crystal & system & functional & magnitude of the strongest oppositely oriented atomic moment, PAW-sphere integration [μB] & max. local moment magnitude (PAW sphere) [μB] & calculated occupied–unoccupied gap at the Brillouin-zone centre (72-atom periodic sheet) [eV] \\
\hline
one Ar atom on free-standing monolayer 1H-MoS2 with a hole of one ring (three Mo and three S columns) & physisorbed configuration & HSE06-D3(BJ) on r2SCAN+rVV10 geometries & 0.58 & 0.58 & 0.89 \\